Formula  Space group  Method  Formation energy [eV/atom]
Ca2Cu4Si3P  No. 99  r²SCAN  -0.52
Sr-Ir-Al compound Sr2Ir3Al  No. 194  r²SCAN  -0.43